{"formula": "tetragonal CaIr₂Sn₂", "sg": "P4/nmm, No. 129", "case": "(110) surface plane, 8.7 Å thick film", "xc": "r2SCAN", "specific surface energy [J m-2]": 1.07}
{"formula": "tetragonal Hf₂TiCrN₄", "sg": "I4̄m2, No. 119", "case": "(100) surface plane, 8.8 Å thick film", "xc": "r2SCAN", "specific surface energy [J m-2]": 1.31}
{"formula": "tetragonal SrCo₂PAs", "sg": "I4mm, No. 107", "case": "(100) surface plane, 5.7 Å thick film", "xc": "PBEsol", "specific surface energy [J m-2]": 1.43}
{"formula": "monoclinic Sc₂RhGeSi", "sg": "C2/m, No. 12", "case": "(001) surface plane, 8.4 Å thick film", "xc": "vdW-DF3-opt1", "remark": "doubtful: it includes the strain energy of another functional's geometry", "specific surface energy [J m-2]": 1.52}